monoclinic MgZrSiO5 (Cc) was studied in r2SCAN meta-GGA, where its static relative permittivity equals 12.2.